DFT results

When Pca2₁ HfO$_2$ with Ga on 12.5% and Nb on 12.5% of the cation sites (no applied stress, one SQS realization with cell contents Hf$_{24}$Ga$_4$Nb$_4$O$_{64}$) is calculated with r2SCAN+rVV10, the mean static permittivity (at fixed strain) is 24.8, the static permittivity along the long axis a (at fixed strain) is 19.6, the static permittivity along b (at fixed strain) is 27.5 and the static permittivity along the polar axis c (at fixed strain) is 27.2.
When a substitutional Pd impurity at the Ti site in rutile (O$_2$Ti) (atoms exchanged with reservoirs of the pure elements) is calculated with r2SCAN with HSE06 band edges (remark: not checked against measurements), the formation energy with Fermi level in mid gap is 8.76 eV and the most stable charge with Fermi level in mid gap is 0.00 e.
When the conversion of aqueous [Ce(C$_2$H$_4$NO$_2$)(H$_2$O)$_7$]²⁺ to [Ce(C$_2$H$_4$NO$_2$)(OH)(H$_2$O)$_5$]⁺ and H⁺ accompanied by loss of one H$_2$O (ligand, in any protonation state: glycinate) is calculated with r2SCAN-D4/SMD//B3LYP-D4 with no outer waters and a literature proton hydration energy (remark: the same calculation in ωB97M-V/SMD missed its lab check; the method's mean absolute error on like measurements is 4.0 log units; Ce's f orbital was held fixed, which can move it by several kJ/mol), the pKa at 25 °C is 8.3.
We ran DD-PBE0 on HSE06 geometries on a substitutional Zr impurity at the Al site in α-Al$_2$O$_3$ (charge 0, spin 1/2, about C1 symmetry, nucleus: Al with 6 O at 1.84 to 1.97 Å, 3.57 Å from the atom with the most spin) (remark: the isotropic part lacks core polarization) and found that its isotropic ²⁷Al hyperfine coupling a is 4.32 MHz and its axial ²⁷Al hyperfine coupling b (A∥ = a + 2b) is 0.57 MHz.
When single Li atom on unsupported 1H-phase TaS$_2$ monolayer with one substitutional O at an upper-face S site (binding site reached from above the sheet) is calculated with rev-vdW-DF2 (remark: the same calculation in r2SCAN+rVV10 missed its lab check), the height above the sheet's mid-plane is 2.60 Å.
When Ti(C$_2$H$_5$)(CH$_3$)Cl$_2$* ⟶ Ti(C$_2$H$_4$)(CH$_3$)Cl$_2$* + H* at the Al-terminated (110) facet of γ-phase TiAl is calculated with harmonic transition-state theory on RPBE//rev-vdW-DF2 (remark: further bonds break past the saddle), the log10 of the forward rate constant in s⁻¹ (200 °C) is 3.7, the log10 of the forward rate constant in s⁻¹ (300 °C) is 5.3, the log10 of the forward rate constant in s⁻¹ (400 °C) is 6.5 and the log10 of the backward rate constant in s⁻¹ (300 °C, per site at unit coverages) is 7.0.
We ran HSE06 on r2SCAN geometries on 1/3[-12-10](10-10) slip in AlN in P6$_3$mc, No. 186 (d = 1.79 Å between the atomic planes on either side of the cut) (remark: not checked against measurements) and found that its unstable stacking fault energy (relaxed only along the normal) is 2760 mJ/m².
We ran LAK on r2SCAN geometries on an O atom (neighbours Ga at 1.90 Å (which has 5 O), Zn at 2.03 Å (5 O), In at 2.11 Å (3 O), Ga at 2.30 Å (5 O); 4.08 Å from the defect) at an O vacancy holding one H (charge 0; as H on metal; the missing O was bonded to 2 In, 1 Ga and 1 Zn; nearest metals Zn at 1.6 Å, In at 2.1 Å, In at 2.7 Å, Ga at 3.2 Å and Zn at 3.5 Å) in low-density a-InGaZnO$_4$ model with ρ = 5.53 g·cm⁻³ (remark: not checked against measurements; a learned potential made the glass; this form is never the stable one in HSE06) and found that its isotropic ¹⁷O hyperfine coupling is -28.1 MHz, its principal ¹⁷O hyperfine value (smallest in size) is -16.9 MHz, its principal ¹⁷O hyperfine value (middle in size) is -17.1 MHz and its principal ¹⁷O hyperfine value (largest in size) is -50.3 MHz.
When BHCl2 adsorbed on Ir(111) is calculated with optB88-vdW//rev-vdW-DF2 (remark: the same calculation in rev-vdW-DF2 missed its lab check; some starts fell apart, so it may be short-lived), the adsorption energy (negative if bound) is -1.25 eV and the formation energy (against HCl(g), BH3(g) and H2(g)) is -3.04 eV.
We ran DFT-HSE06 on an O vacancy with added N near the interface of amorphous Al2O3 on amorphous InGaZnO4 (1.2 Å into the amorphous Al2O3 from interface 1) (remark: one site in one model; includes a wider rearrangement of the stack; a lower structure may be missing; not checked against measurements) and found that its passivation reaction energy (negative if exothermic) exchanging atoms with N2 molecules (Fermi level at mid-gap of amorphous InGaZnO4) is 3.05 eV and its passivation reaction energy (negative if exothermic) from NH3, releasing 3/2 H2 (Fermi level at mid-gap of amorphous InGaZnO4) is 4.16 eV.
When H⁻ production by DEA to gas-phase GeH$_3$(NCO) with GeH$_2$(NCO) as the neutral fragment is calculated with ωB97M-V//ωB97X-D3(BJ) (remark: not checked against measurements), the thermochemical threshold energy at 0 K is 2.73 eV.
We ran r2SCAN+rVV10 on Hf(OEt)4 adsorbed on W(110), with half a layer of O in threefold hollows (2×1) (coverage 0.59 per nm², intact) and found that its shortest bond from adsorbate Hf to surface O is 2.16 Å, its shortest bond from adsorbate O to surface W is 2.07 Å, its largest change in Hf-O bond length on adsorption is 0.279 Å, its largest change in C-O bond length on adsorption is 0.047 Å and its largest change in C-H bond length on adsorption is 0.010 Å.
We ran r2SCAN-D4//ωB97X-D3(BJ) on the dissociation of gaseous CF$_3$SF$_5$ into SF$_5$ and CF$_3$ (parent molecule: trifluoromethylsulfur pentafluoride) (remark: not checked against measurements) and found that its bond dissociation energy at 0 K is 2.46 eV.
When an oxygen–indium divacancy in bixbyite In$_2$O$_3$ in Ia-3, No. 206 (charge 0, spin 1/2, on the In site with 6 O at a mean 2.19 Å, about C1 symmetry, nucleus: In with 6 O at 2.11 to 2.22 Å, 4.66 Å from the atom with the most spin) is calculated with DD-PBE0 on HSE06 geometries (remark: this charge is never the stable one), the quadrupole coupling eQVzz/h of ¹¹⁵In is 186 MHz and the net spin on the atom (in its Voronoi cell) is 0.000 electrons.
We ran PBEsol on r2SCAN+rVV10 geometries on a Pca2_1 Hf$_{0.5}$Zr$_{0.5}$O$_2$ (011) slab in vacuum (8 cation layers) (polar axis c, Hf and Zr in alternate planes, with 1 × (3 O replaced by 2 N) on each face per 37 Å² cell) (remark: not checked against measurements; includes the effect of the field from its faces' net charge) and found that its excess energy per surface area (mean of both faces, relative to the crystal and free NH3 and H2O at 0 K) is 3.228 J/m² and its energy relative to the bulk monoclinic (P21/c) phase and free NH3 and H2O at 0 K is 999.1 meV per cation.
We ran PBEsol on r2SCAN geometries on Fe substituting for In at the (111) coherent twin boundary in AsIn in F-43m, No. 216 (rotation twin, q = 0) (remark: not checked against measurements) and found that its segregation energy (on the site nearest the fault plane, negative if bound) is -0.016 eV.
When the reaction MoO2Cl* + H2 → MoHOCl(OH)* on amorphous WO3 with 4.1 OH per nm² (a model of tungsten's native oxide), carrying the product of O-H* + MoO2Cl2 → O-MoO2Cl* + HCl (in-plane cell area 1.46 nm², pressure of the gas 10 Pa) is calculated with transition-state theory on optB88-vdW//r2SCAN+rVV10 (remark: not checked against measurements; one patch of a glass that a learned potential made; the precursor's own reaction is doubtful; the product can fall back, so it assumes a further step that takes 1 s; with estimated vibrations), the log10 of the net rate per site in s⁻¹, ignoring competing reactions (150 °C) is -20.1, the log10 of the net rate per site in s⁻¹, ignoring competing reactions (250 °C) is -18.4, the log10 of the net rate per site in s⁻¹, ignoring competing reactions (350 °C) is -17.3 and the log10 of the net rate per site in s⁻¹, ignoring competing reactions (450 °C) is -16.5.
When the elementary step Ni(CH$_3$N(CH$_2$)CH$_2$CH$_2$N(CH$_3$)CH$_3$)Cl$_2$* → NiCl$_2$* + CH$_3$N(CH$_2$)CH$_2$CH$_2$N(CH$_3$)CH$_3$* over Al–Ni-terminated NiAl(110) is calculated with rev-vdW-DF2 (remark: the barrier may be far too high, as the path may not begin at the reactant's lowest pose), the Ni-N distance in the transition state (breaking bond) is 3.24 Å, the magnitude of the transition state's imaginary frequency (rigid slab) is 48 cm-1, the net Bader charge on the adsorbate in the transition state is -1.98 e and the zero-point correction to the forward barrier is -0.03 eV.
We ran rev-vdW-DF2 on surface-bound RuCl2(CO)2 on aluminum-terminated RuAl(100) and found that its shortest bond from adsorbate Ru to surface Al is 2.44 Å, its shortest bond from adsorbate Ru to surface Ru is 3.08 Å, its shortest bond from adsorbate C to surface Ru is 2.12 Å, its shortest bond from adsorbate C to surface Al is 2.17 Å, its shortest bond from adsorbate O to surface Al is 2.04 Å and its shortest bond from adsorbate Cl to surface Al is 2.26 Å.
We ran DFT-r2SCAN on a substitutional Ti impurity at the Hf site in HfO$_4$Si in I4$_1$/amd, No. 141 (lowest-energy structure taken separately for each charge) (remark: the supercell may bias an open shell's anisotropy; not checked against measurements) and found that its slope of the formation energy with tensile biaxial strain in the (001) plane (charge -1, Fermi level at the valence band top) is 10 meV/% and its slope of the formation energy with tensile strain under uniaxial stress along [100] (charge -1, Fermi level at the valence band top) is 5 meV/%.
When V_O + 2 H near the a-HfO$_2$/a-InGaZn$_4$O$_7$ interface (1.0 Å from interface 1 on the amorphous HfO$_2$ side) is calculated with DFT-HSE06 (remark: one site in one model; the defect moves or rebonds away from this site; a lower structure may be missing; the passivant doesn't stay bonded at the defect; its depth differs with its charge; not checked against measurements), the binding energy (positive if bound) relative to 2 free H atoms (Fermi level at the VBM of amorphous InGaZn4O7) is 10.69 eV, the binding energy (positive if bound) relative to 2 free H atoms (Fermi level at mid-gap of amorphous InGaZn4O7) is 8.22 eV and the binding energy (positive if bound) relative to 2 free H atoms (Fermi level at the CBM of amorphous InGaZn4O7) is 5.75 eV.
We ran HSE06 on r2SCAN+rVV10 geometries on wurtzite GaN with Sc on 41.7% of the cation sites ((0001) film at +2% biaxial strain, one quasi-random Ga28Sc20N48 cell, uniform polarization reversal through the layered hexagonal structure) and found that its computed band gap (at the transition state) is 2.9 eV.
When BiO$_4$Pd$_2$ in P-1, No. 2 (r2SCAN-optimized geometry with lattice parameters a < b < c) is calculated with PBEsol + Boltzmann transport with a constant mean free path (remark: the same calculation in r2SCAN missed its lab check; it has a gap, or nearly one, in some functional, so may be no metal; so anisotropic that a polycrystal's value can lie far from the mean), the apparent carrier density from the size of the mean Hall coefficient at 295 K is 0.327 ×10²² cm⁻³ and the Hall mobility at 295 K per nm of mean free path is 3.98 cm²/(V s).
When CH$_4$ on an amorphous HfO$_2$ film surface with [OH] = 6.7 nm⁻² (undissociated, 0.84 molecules/nm²) is calculated with ωB97M-V//r2SCAN+rVV10 (remark: not checked against measurements; one small patch, and a learned potential made the glass), the adsorption energy (negative if bound) is -0.32 eV.